Calculated properties

Cl-passivated Si(001)-(2×1), reaction AsH3(g) + Cl* → AsH2* + HCl(g) (exchange with a surface group; the two bonds swap partners) at a surface Ge atom next to Ge, 2.36 nm² cell / transition-state theory on ωB97M-V//r²SCAN+rVV10 with a CCSD(T) cluster correction (remark: not checked against measurements) / base-10 logarithm of the per-site rate (s⁻¹, per free site) of barrier crossing from the gas at 1 Torr and 400 °C -3.4 / base-10 logarithm of the per-site rate (s⁻¹, per free site) of barrier crossing from the gas at 1 Torr and 600 °C -2.1 / base-10 logarithm of the per-site rate (s⁻¹, per free site) of barrier crossing from the gas at 1 Torr and 800 °C -1.2 / base-10 logarithm of the per-site rate (s⁻¹, per free site) of barrier crossing from the gas at 1 Torr and 1000 °C -0.5
F⁻ formation from gaseous CF3Br by electron-induced ion-pair dissociation, leaving CF2Br⁺ / PBE0-D3(BJ)//ωB97X-D3(BJ) (remark: not checked against measurements) / minimum energy thermochemically required for the reaction at 0 K 10.23 eV
CH3NH2* on Si-terminated PtSi(011) (setting with b < a < c) / rev-vdW-DF2 / shortest adsorbate-to-substrate N–Si bond distance 1.94 angstrom / carbon–hydrogen bond length in the adsorbate 1.10 angstrom / carbon–nitrogen bond length in the adsorbate 1.50 angstrom / nitrogen–hydrogen bond length in the adsorbate 1.03 angstrom
extra Ru atom in H-free amorphous silicon oxycarbide with 9% C, charge +3, Fermi level at mid-gap, mean over cells' lowest sites / DD-PBE0 on r²SCAN geometries (remark: not checked against measurements; the glass is a bond-switching model; this method may prefer other sites) / solution energy relative to a free ruthenium atom 3.37 eV
bare RuAl (110) substrate, surface Ru atom (bonded to 6 Al and 4 Ru, and to Si and I of the adsorbate; 0.3 Å above the adsorbate-free surface's top heavy atom) beside reacted SiI4 (split into ISi (on Ru) and 3 × I (on Ru)), coverage 1.00 per nm² / r²SCAN ΔSCF on r²SCAN+rVV10 geometries (remark: its lab check passed, but had no case like this; other products may be lower) / Ru 3d5/2 BE shift from the substrate signal 0.42 eV / Ru 3d5/2 BE shift from the substrate line (initial-state part only) 0.38 eV / final-state term of ΔE_B(Ru 3d5/2) relative to the substrate peak 0.04 eV
cubic Ir (Fm-3m, cubic), free-standing 0.84 nm diameter [100] nanowire, 15 atoms per repeat, 300 K, current along the wire / PBEsol on rescaled r²SCAN geometries (remark: not checked against measurements; the relaxation wasn't fully converged; functionals differ widely on its moments) / ballistic Landauer conductance 10.0 G₀ / conductance per unit cross-section in the ballistic limit 1.41 ×10¹⁵ S/m² / specific ballistic conductance (G/A) divided by its bulk value 0.683 / electrical conductivity normalized to the bulk value for the same constant relaxation time 0.211
[Ga(OH)(H2O)5]²⁺(aq), octahedral, singlet / ωB97M-V/SMD//B3LYP-D4 with no outer waters / highest occupied MO energy -11.111 eV / lowest unoccupied MO energy (orbital may be spatially diffuse) 0.175 eV / ΔG_solv (implicit solvent) -987.6 kJ/mol / dipole moment μ about the centre of mass 6.63 D
gaseous PO2Br⁺, doublet, cation of: bromodioxophosphorus / ωB97X-D3(BJ) / Hirshfeld charge on P 0.72 e / lowest net atomic charge on O from Hirshfeld population analysis -0.16 e / most positive Hirshfeld charge on a single O atom 0.00 e / Hirshfeld charge on Br 0.45 e / Hirshfeld atomic spin population of phosphorus 0.01 / minimum O atomic spin population (Hirshfeld) 0.03
Si, substitutional Sc (Sc_Si), in its lowest form at each charge / DFT-r2SCAN / ε(+1/0) − E_v 0.06 eV / rate of change with pressure of E_T − E_V for the (+1/0) level 49 meV/GPa / ∂(E_CBM − ε(+1/0))/∂P -66 meV/GPa
adsorbed SiFCH3 on Ni–Si-terminated NiSi(010) (lattice constants ordered b < a < c) / rev-vdW-DF2 (remark: this method missed its lab check) / formation energy relative to CH4(g), SiH4(g), HF(g) and H2(g) -1.93 eV
non-crystalline In–Ga–Zn oxide with [In]:[Ga]:[Zn] = 2:3:1, In atom (neighbours O at 2.06, 2.08, 2.18, 2.20 and 2.37 Å; nearest metal Zn at 3.25 Å; 4.43 Å from the defect) at an O vacancy (charge +1; the missing O was bonded to 2 In and 2 Ga; nearest metals Ga at 1.8 Å, Ga at 2.1 Å, In at 2.2 Å, In at 2.5 Å and Zn at 3.3 Å) / HSE06 on r²SCAN geometries (remark: a learned potential made the glass; this form is never the stable one in HSE06) / s-orbital spin population in the atom's PAW sphere 0.004 electrons / p-projected spin density integrated over the atomic PAW sphere 0.003 electrons / on-site d spin population (PAW sphere) 0.001 electrons
O_i in an Ru(0001)/a-Al2O3/Ru(0001) stack, 3.5 Å inside the electrode from interface 1, 10.5×10¹³ per cm² / LAK (remark: one site in one model) / atoms-in-molecules (AIM) net charge on the oxygen atom -1.02 e
non-crystalline In–Ga–Zn oxide with [In]:[Ga]:[Zn] = 4:2:3, In atom (bonded to 6 O; 3.94 Å from the defect) at an O vacancy holding one H (charge -1; as H on metal; the missing O was bonded to 3 In and 1 Zn; nearest metals In at 1.9 Å, In at 2.2 Å, In at 2.2 Å, In at 2.4 Å and Zn at 2.9 Å) / LAK on r²SCAN geometries (remark: such values missed their lab check, which had only other elements; a learned potential made the glass; it may ionize in a larger cell; metals trap two of the electrons, and in HSE06 such forms are almost never as stable as charge +1) / ¹¹⁵In NMR quadrupolar coupling parameter C_Q -213 MHz
AlN(0001), with NH2 on three in four of the top Al atoms and NH3 on the rest, surface N atom (bonded to 2 H and Al; accepting 3 H bonds from N, donating 2 H bonds to N; level with the surface's top heavy atom; one of 9 alike) / PBEsol ΔSCF on r²SCAN+rVV10 geometries (remark: its lab check passed, but had no case like this; the slab has an unscreened polarization field; the slab's own field lowers the top's lines by roughly 0.55 eV against the substrate's) / N 1s BE shift from the substrate signal 0.72 eV
two-atom system of uncharged B and Ni in free space, lowest electronic state found, relative to the separate atoms / scalar-relativistic r²SCAN (remark: not checked against measurements) / energy relative to the separated atoms at R = 0.8 Å 46.51 eV / energy relative to the separated atoms at R = 0.9 Å 25.14 eV / energy relative to the separated atoms at R = 1 Å 13.15 eV / energy relative to the separated atoms at R = 1.1 Å 6.061 eV / energy relative to the separated atoms at R = 1.2 Å 1.726 eV / energy relative to the separated atoms at R = 1.3 Å -0.924 eV
restructured clean β-Ga2O3(010) after a surface uptake of 2.9 HF nm⁻², reaction HF(g) → HF(surface, split or whole), 1.37 nm² cell / RPBE//r²SCAN+rVV10 (remark: not checked against measurements; a rebuilt layer, which a real surface needn't reach) / mean reaction energy between zero coverage and this coverage -1.46 eV / average reaction energy from 0.7 per nm² to this coverage -1.42 eV